## TaNbN [Cm]
LDA results
density of states N(E) averaged over approximately E_F ± 0.2 eV: 0.375 states/eV per atom

## Pb2SnTiO6 [#123], P = 3 GPa
PBEsol results
length of lattice vector a: 5.615 Å
lattice constant c: 3.993 Å
mass density: 8.931 g/cm3
avg. NN distance r_NN: 2.127 Å
shortest bond length from Sn to its first coordination sphere: 1.996 Å
longest Sn–neighbour distance in the first coordination sphere: 2.036 Å

## Pd2Ge [#62], in the unit cell of Ni2Ge
SCAN results
density of states N(E) averaged over approximately E_F ± 0.4 eV: 0.263 states/eV per atom

## TiIrO3 [#148]
PBE results
mass density: 8.740 g/cm3
avg. NN distance r_NN: 2.011 Å
length of lattice vector a: 5.258 Å
lattice constant c: 13.72 Å
average distance from the Ir site to its 6 nearest neighbors: 2.101 Å